{"formula": "ordered Ta0.5Nb0.5P", "sg": "Imm2, orthorhombic", "case": "uniaxial strain ∥ [010]: +4.5%, transverse dimensions constant", "xc": "DFT-LDA", "calculated band gap [eV]": 0.00}